DFT results

We ran r2SCAN on Ir2MnTi in P4/mmm, tetragonal and found that its energy of formation is -0.8 eV per atom.

We ran r2SCAN on CdTlBr3 in Pnma, orthorhombic and found that its energy of formation is -1.1 eV per atom.

We ran r²SCAN+rVV10 on Sc5Sb4Se in I4/m, tetragonal and found that its energy of formation is -1.3 eV per atom.

We ran HSE06 on VTi2O4 in C2/m, monoclinic and found that its energy of formation is -2.9 eV per atom.

When Nb3Ta2C4P in R-3m, rhombohedral (no spin) is calculated with r2SCAN, the energy of formation is -0.6 eV per atom.

We ran r²SCAN+rVV10 on Ge3Te2S in P3m1 and found that its energy of formation is -0.1 eV per atom.

When PbMg40Zn7N32 in Imm2 is calculated with r²SCANh, the energy of formation is -0.7 eV per atom.

When Zr4BN3 in Pm-3m, cubic is calculated with r²SCAN+rVV10, the energy of formation is -1.7 eV per atom.